| formula | symmetry | case | functional | remark | result | lab value |
|---|---|---|---|---|---|---|
| CoFeHfSi | P4₂22 | - | PET-OMat-S (machine-learned potential) | without LO-TO splitting | top zone-centre optical mode 322 1/cm | - |
| FeO₆Sr₂Ta | Fm3̄m | - | WC | - | max. atomic spin moment ms 3.772 μ_B | - |
| AgCa₈CuPd₆ | Fmm2 | - | CHGNet 0.3.0 (machine-learned potential) | - | mean atomic volume 24.0 Å3/atom | - |
| AgCo₄Ni₃ | C2/m | - | PBEsol | - | total magnetic moment per atom 1.06 μB per atom | - |
| Fe₇Hf₄MnTa₄ | P4̄3m | - | SevenNet-l3i5 (machine-learned potential) | - | lowest zone-center optical phonon frequency (negative if imaginary) 52.83 1/cm | - |
| IOSc | C2/m | -1% (100) biaxial strain | LDA | - | CBM effective mass 1.58 m_0 | - |
| AlMg₂O₆Ta | R3 | - | HSE06 | - | theoretical electronic band gap 6.09 eV | - |
| Al₂Ga₄InSb₇ | R3m | -3% (0001) biaxial strain | r2SCAN | - | out-of-plane strain normal to (0001) 1.521 % | - |
| HfMnPd6 | P4/mmm | - | HSE06 | - | density of states within about 0.2 eV of the Fermi energy 0.395 states/eV per atom; near-EF spin polarization -8.34 %; max. atomic spin moment ms 4.475 μ_B | - |
| ordered YZrSe₁.₅S₁.₅ | Pm | - | MACE-MPA-0 (machine-learned potential) | - | arithmetic mean of the Voigt and Reuss shear moduli 25.90 GPa; Hill Young's modulus EH 58.68 GPa; νH 0.133; polycrystalline longitudinal elastic wave velocity vl 3.705 km s⁻¹; polycrystalline transverse sound velocity 2.410 km s⁻¹; elastic Debye temperature θD 266.2 K | - |
| S | P2₁/c | - | r²SCAN+D3(BJ) | - | theoretical electronic band gap 2.42 eV | S (Fddd): band gap = 2.5 eV |
| BaIrRh2In4 | R-3m | +1.5% biaxial strain in the (11-20) plane | PBEsol | - | mean atomic volume 22.5 Å3/atom | - |